Calculations on MnRh5 [Cmmm] with r²SCAN yield a net magnetic moment μ of 0.3 μB per atom. Calculations on Y2Pt3In5 [Cmc21] with r²SCAN yield a net magnetic moment μ of 0.0 μB per atom. Calculations on GdMgTl2 [P4/mmm] with r²SCAN yield a net magnetic moment μ of 0.0 μB per atom. Calculations on DyMoB4 [Pbam] with r2SCAN+rVV10 (remark: 4f moments left out) yield a net magnetic moment μ of 0.0 μB per atom. Calculations on Rb6CdO4 [P63mc] with r2SCAN+rVV10 yield a net magnetic moment μ of 0.0 μB per atom. Calculations on Pb23GeO24 [Amm2] with HSE06+D3 yield a net magnetic moment μ of 0.0 μB per atom. Calculations on La27MgIr17 [P1] with r²SCAN (remark: the magnetic order is undecided) yield a net magnetic moment μ of 0.0 μB per atom. With r2SCAN+U+rVV10, we obtain for Ca2MnF6 [I4/mmm] a net magnetic moment μ of 0.0 μB per atom. Calculations on Eu2VO4 [I4/mmm] with r²SCAN (remark: the magnetic order is undecided) yield a net magnetic moment μ of 0.0 μB per atom. With r²SCAN, we obtain for PrPdSb2 [P4/nmm] (remark: 4f moments left out) a net magnetic moment μ of 0.0 μB per atom. Calculations on Y2NiGaSn5 [Amm2] with r²SCAN yield a net magnetic moment μ of 0.0 μB per atom. Calculations on ScW12Mo11O48 [Cmmm] with r2SCAN+U yield a net magnetic moment μ of 0.6 μB per atom. Calculations on tantalum monoboride (TaB) [Cmcm] with r2SCAN+rVV10 yield a net magnetic moment μ of 0.0 μB per atom. With r²SCAN, we obtain for LuGaO3 [P63cm] a net magnetic moment μ of 0.0 μB per atom. With HSEsol, we obtain for AgZnInTe3 [C2221] a net magnetic moment μ of 0.0 μB per atom. With r2SCAN+U, we obtain for Tl2VO3 [Cmc21] (remark: the magnetic order is undecided) a net magnetic moment μ of 0.1 μB per atom. Calculations on tricalcium aluminate (Ca3Al2O6) [I4/mmm] with r2SCAN+rVV10 yield a net magnetic moment μ of 0.0 μB per atom. Calculations on zinc hexafluorogermanate (ZnGeF6) [Fm-3m] with r²SCAN yield a net magnetic moment μ of 0.0 μB per atom. With r2SCAN+rVV10, we obtain for cubic chromium nitride a net magnetic moment μ of 0.0 μB per atom. Calculations on Bi15PtV16O64 [I-4m2] with r²SCAN (remark: the magnetic order is undecided) yield a net magnetic moment μ of 0.0 μB per atom. Calculations on Ca5Mg [P-62m] with r²SCAN yield a net magnetic moment μ of 0.0 μB per atom. With r2SCAN+U, we obtain for La2Ni2O5 [C2/c] a net magnetic moment μ of 0.0 μB per atom. With r²SCAN, we obtain for Pr3Mo2N6 [I4/mmm] (remark: 4f moments left out) a net magnetic moment μ of 0.0 μB per atom. Calculations on SrNi5As3 [Cmcm] with r²SCAN yield a net magnetic moment μ of 0.0 μB per atom. With r²SCAN, we obtain for PbCu16B14PoSe32 [I-4] a net magnetic moment μ of 0.0 μB per atom. With r²SCAN, we obtain for Fe8Al2Si [C2/m] a net magnetic moment μ of 1.8 μB per atom. Calculations on Ta2ReRu [Fm-3m] with r²SCAN yield a net magnetic moment μ of 0.0 μB per atom. With r²SCAN, we obtain for LaCu5In [Pnnm] a net magnetic moment μ of 0.0 μB per atom. Calculations on Ca7Pt24SnO48 [Cmmm] with r²SCAN yield a net magnetic moment μ of 0.0 μB per atom. With r²SCAN, we obtain for CaNi5Sb3 [Cmcm] a net magnetic moment μ of 0.0 μB per atom. With r²SCAN, we obtain for perovskite SrHfS3 [Pnma] a net magnetic moment μ of 0.0 μB per atom. Calculations on SrGeTeO6 [P312] with HSE06 yield a net magnetic moment μ of 0.0 μB per atom.